Simulation summary

Compound	Symmetry	System	Theory	Result
ordered Sr0.5Ca0.5F2	No. 63	-	hybrid DFT (HSE06)	calculated E_g 7.44 eV
α-Bi2SeO5	-	+3.6% shear strain between [001] and [100]	MACE-MPA-0+D3(BJ) (machine-learned potential)	E_strain 1.830 meV/atom; τ 1.011 GPa